First-principles data

Sc-doped monoclinic ZrO₂ (P21/c) with Sc on 12.5% of cation sites and charge-compensating vacancies on 3.12% of O sites, on a (001) polar-phase template at +2% epitaxial strain, in its own energetically favored orientation, one Zr₂₈Sc₄O₆₂ quasirandom configuration
functional: r2SCAN+rVV10
volume per cation: 35.08 Å3
average in-plane normal stress, (σ_1 + σ_2)/2, tension positive: -0.1 GPa

Hf₀.₅Zr₀.₅O₂ + 3.12 at.% Sr (cation basis), orthorhombic Pbca, antipolar, with 1.56% of O sites empty to balance the dopant charge, on a (001) polar-phase template at -2% epitaxial strain, in its own energetically favored orientation, one Zr₁₆Hf₁₅SrO₆₃ quasirandom configuration
functional: r2SCAN+rVV10
volume per cation: 33.57 Å3
average in-plane normal stress, (σ_1 + σ_2)/2, tension positive: -0.1 GPa

HfO₂:Gd (Pca2₁, 12.5% cation-site substitution, 3.12% of O sites vacant for charge balance), (111) film, 0% biaxial strain, Hf₂₈Gd₄O₆₂ SQS cell, homogeneous polarization switching via the tetragonal phase
functional: r2SCAN+rVV10
remark: the tetragonal structure is distorted; 4f levels left out
volume per cation site (TS): 33.95 Å3
calculated E_gap (at the transition state): 4.44 eV

HfO₂:Nd (Pca2₁, 6.25% cation-site substitution, 1.56% of O sites vacant for charge balance), biaxially strained (+2%) (111) film, single Hf₃₀Nd₂O₆₃ SQS, coherent polarization reversal, O-crossing path through Pbcm (cation planes traversed)
functional: r2SCAN+rVV10
remark: 4f levels left out
volume per cation site (TS): 33.89 Å3
calculated E_gap (at the transition state): 3.98 eV

zinc- and titanium-codoped wurtzite AlN, with 8.33% and 8.33% of cation sites occupied, respectively, Al₄₀Zn₄Ti₄N₄₈ SQS (one configuration), (0001) film strained biaxially by +2%, homogeneous +P to -P or reverse switching through the layered hexagonal structure
functional: r2SCAN+rVV10
volume per cation site (TS): 19.32 Å3
saddle-point c/a ratio: 1.361
calculated E_gap (at the transition state): 1.45 eV

polar o-HfO₂ co-doped on the cation sublattice with La (6.25%) and Ta (6.25%), (001) layer, +2% biaxial strain, one quasi-random Hf₂₈La₂Ta₂O₆₄ structure, lowest polarization-inversion path found with no constraint on the path, 32 formula units
functional: r2SCAN+rVV10
volume per cation site (TS): 35.02 Å3
calculated E_gap (at the transition state): 4.27 eV

AlN in the flat-layer P6_3/mmc-type hexagonal structure (planarity imposed), with Zn on 16.7% and Zr on 16.7% of cation sites, on a wurtzite-phase (0001) template at -2% epitaxial strain, single quasirandom Al₃₂Zn₈Zr₈N₄₈ supercell
functional: r2SCAN+rVV10
volume per cation: 20.74 Å3
axial ratio: 1.523
average in-plane normal stress, (σ_1 + σ_2)/2, tension positive: -34.2 GPa

Si-doped polar orthorhombic Hf₀.₇₅Zr₀.₂₅O₂ (Pca2₁) with Si on 3.12% of cation sites, cell relaxed to zero stress, single Hf₂₃Zr₈SiO₆₄ SQS, lowest-energy polarization inversion path found with no imposed uniformity, 32 f.u.
functional: r2SCAN+rVV10
volume per cation site (TS): 33.35 Å3
calculated E_gap (at the transition state): 4.75 eV